Computed values

Calculations on 2H-molybdenum(IV) selenide [P63/mmc, No. 194] (carriers: electrons) with PBEsol, with HSE06's band energies yield an acoustic phonons' share of the electrons' resistance, to the nearest 5% of 15 % and an electrons' density-of-states mass on HSE06's bands of 2.53 mₑ.

With PBEsol, with HSE06's band energies, we obtain for BS [P-3m1] (carriers: electrons) an acoustic phonons' share of the electrons' resistance, to the nearest 5% of 45 % and an electrons' density-of-states mass on HSE06's bands of 2.68 mₑ.

Calculations on Si2BP [I-42d] with PBEsol, with HSE06's band energies yield an acoustic phonons' share of the electrons' resistance, to the nearest 5% of 20 %, a momentum relaxation time of electrons of 180 fs, an electron mobility from full matrix elements, along the best axis of 1500 cm²/(V s), a size of the Seebeck coefficient with 10¹⁸ electrons per cm³, by that model of 380 μV/K, an electrons' density-of-states mass on HSE06's bands of 0.59 mₑ and an electron mobility in the basal plane, where the crystal is tetragonal, trigonal or hexagonal of 1500 cm²/(V s).

With PBEsol, with HSE06's band energies, we obtain for BiO3Tb [R-3, No. 148] (carriers: electrons) an acoustic phonons' share of the electrons' resistance, to the nearest 5% of 5 % and an electrons' density-of-states mass on HSE06's bands of 0.79 mₑ.

Calculations on BaO [P63/mmc] (carriers: electrons) with PBEsol, with HSE06's band energies yield an acoustic phonons' share of the electrons' resistance, to the nearest 5% of 0.00 % and an electrons' density-of-states mass on HSE06's bands of 0.42 mₑ.

With PBEsol, with HSE06's band energies, we obtain for wurtzite aluminium antimonide [P63mc, No. 186] (carriers: electrons) an acoustic phonons' share of the electrons' resistance, to the nearest 5% of 35 % and an electrons' density-of-states mass on HSE06's bands of 1.05 mₑ.

Calculations on aluminium monotelluride (AlTe) [P63/mmc, No. 194] (carriers: electrons) with PBEsol, with HSE06's band energies yield an acoustic phonons' share of the electrons' resistance, to the nearest 5% of 25 % and an electrons' density-of-states mass on HSE06's bands of 1.60 mₑ.

Calculations on GeIn2N4Zn [I-42m, No. 121] (carriers: electrons) with PBEsol, with HSE06's band energies yield an acoustic phonons' share of the electrons' resistance, to the nearest 5% of 5 % and an electrons' density-of-states mass on HSE06's bands of 0.13 mₑ.